DFT results

- Pb2(SO4)F2 in C2/c, (31-1) surface, ending in O (out of PbOF) over PbF (out of PbOF) and S, from the bulk band edges: r²SCAN electron affinity (EA) 2.12 eV
- BMn2O4 in P2_1/c, (12-1) face, O-terminated, with O, O and 2 O beneath: r2SCAN+U computed Eg,surf 1.09 eV
- β-Ga2O3 in C2/m, In on Ga's site next to a vacancy of Ga: HSE06 (remark: In_Ga–v_Ga(-3) may not be converged; In_Ga–v_Ga can rearrange into a lower defect; shallow levels aren't counted) minimum stable charge -3 e
- AgLaO8W2 in C2/m, (110) face, O-terminated, with O and LaAgO2 beneath: r²SCAN specific surface energy 0.50 J m-2